Simulation summary

According to GGA-PBE, L12 PdAu3 (space group Pm-3m) has a minimum optical phonon frequency ω_min at the Γ point (imaginary modes negative) of 86.53 cm⁻¹. According to PET-MAD-S 1.6 (machine-learned potential), hexagonal tungsten molybdenum nitride WMoN2 (space group P-6m2, no. 187) ((0001) plane strained biaxially by +2%, remaining dimensions unchanged) has a minimum optical phonon frequency ω_min at the Γ point (imaginary modes negative) of 84.08 cm⁻¹. According to GFN1-xTB (tight binding), GeSi3 (space group Pmn21) (+3% biaxial strain in the (010) plane, other dimensions held) has a minimum optical phonon frequency ω_min at the Γ point (imaginary modes negative) of 86.54 cm⁻¹. At the PET-OMat-S (machine-learned potential) level, cubic PbHF (space group F-43m, no. 216) shows a minimum optical phonon frequency ω_min at the Γ point (imaginary modes negative) of 18.25 cm⁻¹.